orthorhombic In3GaP3Sb [Amm2] by MACE-MPA-0 (machine-learned potential) → volume 27.2 Å³/atom
triclinic C10H20MgO12 [P-1], at 0.5 GPa by rVV10 → electron effective mass 2.01 m_e
Y2SnC [P63/mmc], -1.2% uniaxial strain along [11-20] by r2SCAN → volume 22.3 Å³/atom
monoclinic SrCaNi4F12 [C2/m], +2% biaxial strain in the (001) plane, other dimensions held by PBEsol+DMFT → largest lasting moment of a d shell in the paramagnet 1.937 μB, largest instantaneous moment of a d shell 1.953 μB